## LiAlC (F-43m)
DFT-LDA results
volume: 9.4 Å^3/atom